DFT results

[r²SCAN] KNaUSiO6 (space group P4_2/m, tetragonal): total magnetic moment per atom = 0.00 μ_B/atom
[r²SCAN] LiSr2Si3 (space group Fddd, orthorhombic): total magnetic moment per atom = 0.00 μ_B/atom
[r2SCAN+rVV10] Cs5LiY6Se12 (space group P321, trigonal): total magnetic moment per atom = 0.00 μ_B/atom
[r2SCANh] CdTe: total magnetic moment per atom = 0.00 μ_B/atom
[r²SCAN] CsK3MgI6 (space group R-3c, rhombohedral): total magnetic moment per atom = 0.00 μ_B/atom
[r²SCAN] ZrTeF2 (space group P4/nmm, tetragonal): total magnetic moment per atom = 0.00 μ_B/atom
[r2SCAN+U] Fe17V2O4(PO4)11 (space group P1, triclinic): total magnetic moment per atom = 0.01 μ_B/atom
[r²SCAN] GdGe39SbSe32S7 (space group P1) (remark: the magnetic order is undecided): total magnetic moment per atom = 0.09 μ_B/atom